Calculated properties

[r2SCAN with half a core hole] amorphous InGaZnO₄ generated with a cooling rate of 3 K/ps, O atom (neighbours Zn at 2.14 Å (which has 4 O), In at 2.28 Å (6 O), In at 2.30 Å (6 O), In at 2.33 Å (6 O), In at 2.42 Å (6 O)), no defects, quench #4, broadening = 1 eV, energy calibrated to expt. ZnO peak (remark: such values missed their lab check; a learned potential made the glass): O K-edge absorption threshold (taken at a cross-section of 0.25 Mb) = 531.59 eV, centre of gravity of the oxygen K-edge X-ray absorption spectrum over 528–548 eV = 537.80 eV, X-ray absorption peak energy Ep (O K edge, 1st of 2 peaks) = 533.4 eV, photon energy of O K-edge absorption peak 2 of 2 = 540.0 eV